Simulation summary

- Rh (Fm3̄m), cleavage fracture along a (111) sheet of H_i defects, 5.33 H per nm² or 1 per 3 primitive cells of the plane, neutral cell, cut between atomic planes 2.19 Å apart: r2SCAN+rVV10 on r2SCAN geometries (remark: r2SCAN probably overstates the clean faces' magnetism) segregation energy per H atom from the bulk to the relaxed fracture surface (negative for an embrittler) -0.85 eV, relative change in relaxed W_sep vs. the pure crystal -13.6 %